DFT results

amorphous Ga-Zn mixed oxide with a molar Ga-to-Zn ratio of 5:1, O atom (bonded to 3 Ga; 2.77 Å from the defect) at interstitial H (charge -1; as H on metal; nearest metals Ga at 1.7 Å, Ga at 2.0 Å, Ga at 2.2 Å, Ga at 2.7 Å and Ga at 2.9 Å) | r2SCAN (remark: such values missed their lab check; a learned potential made the glass; usually not the lowest form at this charge) | NQCC C_Q for ¹⁷O 6.22 MHz | quadrupolar asymmetry 0.27
InGaZnO4 with an amorphous structure, O atom (bonded to 3 In; 3.21 Å from the defect) at an O vacancy holding one H (charge -1; as H on metal; the missing O was bonded to 3 In and 1 Zn; nearest metals Zn at 1.6 Å, In at 2.0 Å, In at 2.3 Å, In at 2.5 Å and Ga at 3.6 Å) | HSE06 on r²SCAN geometries (remark: such values missed their lab check; a learned potential made the glass; metals trap two of the electrons, and in HSE06 such forms are almost never as stable as charge +1) | NQCC C_Q for ¹⁷O 5.25 MHz
amorphous In-Ga mixed oxide with a molar In-to-Ga ratio of 3:1, O atom (bonded to 2 In and 1 Ga at 1.88 to 2.28 Å), non-defective cell, melt-quench realization 3 | HSE06 on r²SCAN geometries (remark: such values missed their lab check; a learned potential made the glass) | NQCC C_Q for ¹⁷O 3.97 MHz
amorphous mixed oxide of indium, gallium and zinc in the atomic proportions 2:3:1, O atom (bonded to 2 In and 2 Zn; 3.64 Å from the defect) at interstitial H (charge -1; as H on metal; nearest metals Ga at 1.6 Å, In at 2.2 Å, Ga at 3.0 Å, Zn at 3.0 Å and Ga at 3.3 Å) | HSE06 on r²SCAN geometries (remark: such values missed their lab check; a learned potential made the glass; usually not the lowest form at this charge; includes a lasting rearrangement of the glass; the sign means little, as η is near 1) | NQCC C_Q for ¹⁷O -1.57 MHz
amorphous mixed oxide of indium, gallium and zinc in the atomic proportions 3:1:2, O atom (bonded to 2 In and 2 Zn; 3.15 Å from the defect) at interstitial H (charge -1; as H on metal; nearest metals Zn at 1.7 Å, Zn at 1.7 Å, In at 3.0 Å, In at 3.2 Å and Ga at 3.3 Å) | HSE06 on r²SCAN geometries (remark: such values missed their lab check; a learned potential made the glass; the structure isn't a minimum in HSE06; usually not the lowest form at this charge; includes a lasting rearrangement of the glass) | NQCC C_Q for ¹⁷O -2.23 MHz
amorphous mixed oxide of indium, gallium and zinc in the atomic proportions 2:1:2, O atom (bonded to 2 In, 1 Ga and 1 Zn; 3.68 Å from the defect) at interstitial H (charge +1; as a hydroxyl; nearest metals Ga at 2.3 Å, Ga at 2.5 Å, Zn at 2.7 Å, Ga at 3.3 Å and In at 3.3 Å) | r2SCAN (remark: such values missed their lab check; a learned potential made the glass; includes a lasting rearrangement of the glass) | NQCC C_Q for ¹⁷O 2.31 MHz | quadrupolar asymmetry 0.47
Ga2O3 with an amorphous structure, O atom (bonded to 2 Ga at 1.77 to 1.78 Å), non-defective cell, melt-quench realization 4 | LAK on r²SCAN geometries (remark: such values missed their lab check; a learned potential made the glass) | NQCC C_Q for ¹⁷O -5.10 MHz
amorphous In-Ga mixed oxide with a molar In-to-Ga ratio of 1:1, O atom (bonded to 2 In and 1 Ga; 1.76 Å from the defect) at interstitial H (charge -1; as a hydroxyl; nearest metals Ga at 2.4 Å, Ga at 2.5 Å, In at 2.7 Å, In at 2.7 Å and Ga at 2.7 Å) | HSE06 on r²SCAN geometries (remark: such values missed their lab check; a learned potential made the glass; metals trap two of the electrons, and in HSE06 such forms are almost never as stable as charge +1; includes a lasting rearrangement of the glass) | NQCC C_Q for ¹⁷O 2.74 MHz
amorphous In-Ga-Zn oxide (In:Ga:Zn = 2:2:1), O atom (bonded to 2 Ga and 2 Zn at 1.87 to 2.12 Å), defect-free, quenched sample 7 | r2SCAN (remark: such values missed their lab check; a learned potential made the glass; the sign means little, as η is near 1) | NQCC C_Q for ¹⁷O -3.18 MHz | quadrupolar asymmetry 0.97